DFT results

otherwise H-covered Si(111), reaction SiH3Cl(g) → SiH3* + Cl* (dissociative adsorption) at two neighbouring top atoms (bare Si and bare Si), 1.15 nm² cell; r²SCAN+rVV10; ZPE shift of the forward reaction barrier, from the adsorbed state: 0.00 eV; ΔZPE of the transition state relative to the separated reactants: 0.01 eV; change in the pre-reaction adsorption energy on including ZPE: 0.01 eV; change in zero-point energy from the separated reactants to the product: 0.02 eV
hydroxylated α-cristobalite SiO2(101) (4.9 OH/nm², single silanols), etch step (*O)3Ti(OH) + HCl(g) → (*O)3TiCl + H2O(g) (HCl replacing OH; Ti in place of the reacting Si atom), 1.63 nm² cell; r²SCAN+rVV10 (remark: the saddle covers only a later part of the step); zero-point correction to the activation barrier (from the start of the path): -0.02 eV; ZPE(TS) − ZPE(separated reactants): 0.16 eV
otherwise clean Si(001)-2×1, with its top two layers of Ge, reaction H* + H* → H2(g) (recombinative desorption) at the two atoms of one dimer (Ge-H and Ge-H), 2.36 nm² cell; r²SCAN+rVV10 (remark: other bonds change too; the surface rearranged as it relaxed); zero-point correction to the activation barrier: -0.11 eV; change in the reaction energy on including ZPE, with the products fully separated: -0.14 eV